Calculated properties

With the Bethe-Salpeter equation (on r2SCAN's bands, from G0W0's gap), we obtain for Bi3ScO6 [R-3] (gap: G0W0) a calculated E_opt (lowest bright exciton, QP gap from G0W0) of 3.51 eV.